Task: estimate the HLE17 result for cubic perovskite FeO3Sr [Pm-3m, #221] (biaxial ε_∥ = -1%, (001) plane).
Answer: N(E) within ~0.2 eV of E_F 0.190 states/eV per atom, spin polarization ratio near the Fermi energy 13.02 % and highest spin moment of any atom 3.396 Bohr magnetons
In the lab, unstrained FeO3Sr (cubic perovskite, Pm-3m) shows an ordered moment of 2.7 μB (for Fe, 77 K, stoichiometric, helical order).